orthorhombic Pb2SnSe3 [Cmmm], (010) surface plane, 9.1 Å thick layer; GGA-PBEsol; E_vac − E_CBM: 3.91 eV